Calculated properties

Formula  Space group  measured  Method  Result
Y3Zr4  P63/m, No. 176  -  r2SCAN  cell volume per atom 27.0 Å^3/atom
BaCoRhO6  P1, No. 1  -  r2SCAN+U  electron effective mass 6.20 m_e
Sr2Ca3Pt2  C2/m, No. 12  -  r2SCAN  mean Bader charge on strontium atoms 1.13 e; mean Bader charge on calcium atoms 0.96 e; mean Bader charge on platinum atoms -2.57 e
Pd6AuZn3  P21/m, No. 11  -  r2SCAN  DOS at EF with SOC 0.29 per eV per atom
CdInCrO4  Imma, No. 74  -  r2SCAN+U  electron m* (∥ b) 0.30 m_e; electron effective mass along [001] 0.31 m_e; electron effective mass me* along the a direction 0.34 m_e
AsCl5  Pmmn, No. 59  -  r2SCAN+rVV10  average Bader volume per As atom 10.7 Å^3; average Bader volume per Cl atom 30.6 Å^3
RbGaAs  C2/m, No. 12  -  r2SCAN+rVV10  density of states effective mass for electrons 0.39 m_e; effective density of states at the conduction band edge at room temperature 6.2e+18 cm⁻³; energy distance from the lowest conduction band to the next 0.99 eV; mh 0.63 m_e; mdh* 1.2 m_e; hole effective density of states (Nv) at room temperature 3.1e+19 cm⁻³
Bi2CdTcO6  R3  -  r2SCAN  density of states effective mass for electrons 0.86 m_e; effective density of states at the conduction band edge at room temperature 2e+19 cm⁻³; energy separation to the next conduction band of the same spin 0.03 eV; mh 5.1 m_e; mdh* 5.0 m_e; hole effective density of states (Nv) at room temperature 2.8e+20 cm⁻³
La2RuGa2  C2/m  -  r2SCAN  La 5d projected DOS at the Fermi level (states/eV per La atom) 0.49; La 4f projected DOS at the Fermi level (states/eV per La atom) 0.066; Ru 4d projected DOS at the Fermi level (states/eV per Ru atom) 0.41; Ga 4s projected DOS at the Fermi level (states/eV per Ga atom) 0.023; Ga 4p projected DOS at the Fermi level (states/eV per Ga atom) 0.27
Bi2Te3  R3m, No. 160  Bi2Te3 (R-3m): hole mass = 0.2 m_e (300 K)  r2SCAN+rVV10  density of states effective mass for electrons 0.14 m_e; effective density of states at the conduction band edge at room temperature 1.3e+18 cm⁻³; energy distance from the lowest conduction band to the next 0.63 eV; mh 0.27 m_e; mdh* 0.25 m_e; hole effective density of states (Nv) at room temperature 3.1e+18 cm⁻³
CsGd2CuS4  Cmcm, No. 63  -  r2SCAN+rVV10 shifted to the HSE06 gap  refractive index n (λ → ∞) 2.42; electronic part of the relative permittivity (εel) 5.84; n(589 nm) 2.60; optical birefringence (λ → ∞) 0.132; birefringence Δn at 589 nm 0.200; optical absorption edge at 1 μm⁻¹ (direct transitions only) 2.80 eV
C18H15FN2O2  P-1, No. 2  -  r2SCAN+rVV10 shifted to the HSE06 gap  RI at 589 nm (vibration direction 27° from a) 1.66; refractive index at 589 nm in a direction 9° from the b axis 1.79; refractive index at 21° from [001] at a wavelength of 589 nm 2.03